Cu3Sn2Bi [P63/mmc] was studied in HSE06, where its calculated band gap equals 0.00 eV. Within r2SCAN, a (100) slab of orthorhombic HfZrZn4 [#71] (4.3 Å thick) is found to have a calculated band gap of 0.00 eV. A (110) slab of tetragonal Fe4Al3Si [#123] (6.0 Å thick) was studied in PBEsol+DMFT, where its calculated band gap equals 0.00 eV. The (11-20) surface of FePt2 [P63/mmc] (8.6 Å film) was studied in PBEsol, where its calculated band gap equals 0.00 eV.